Simulation summary

GGA-PBE predicts that Pb2Si [Imm2] has a computed band gap of 0.00 eV.